We ran HSE06-D3(BJ)//r2SCAN+rVV10 on tris(dimethylamino)(methyl)silane adsorbed on methylated a-SiO2 slab modeling SiOCH, bearing 2.8 Si-CH3 groups and 1.4 OH groups per nm² (A = 1.45 nm² per cell) (remark: not checked against measurements; one patch of a glass that a learned potential made; the slab may have a lower form) and found that its adsorption energy for molecular (undissociated) adsorption, negative if favourable is -0.95 eV. When O in place of one Si atom 3.4 Å below the Si/Ti-terminated TiSi(210) surface (axes b < c < a, O relaxes off the site) is calculated with rev-vdW-DF2 (remark: this method missed its lab check on pure metals), the substitutional formation energy E_f (μ_O from gaseous H2O minus H2, μ_Si from bulk solid Si) is 0.06 eV and the energy change on moving the impurity to this site from an equivalent site 5.0 Å below the surface is -0.36 eV. When an O atom (bonded to 1 In, 1 Ga and 2 Zn; 2.87 Å from the defect) at an O vacancy (charge +2; the missing O was bonded to 1 In, 1 Ga and 2 Zn; nearest metals Zn at 2.2 Å, Zn at 2.4 Å, In at 2.4 Å, Ga at 3.0 Å and In at 3.6 Å) in amorphous form of InGaZnO4 is calculated with HSE06 on r2SCAN geometries (remark: such values missed their lab check; a learned potential made the glass; includes a lasting rearrangement of the glass), the ¹⁷O quadrupole coupling constant (C_Q) is 2.65 MHz. When the reaction WBr5* + Si(CH3)3* → WBr4* + SiBr(CH3)3* on W(110) is calculated with rev-vdW-DF2 (remark: this method puts whole depositions too far uphill), the ΔE_rxn (species adsorbed separately) is 0.55 eV.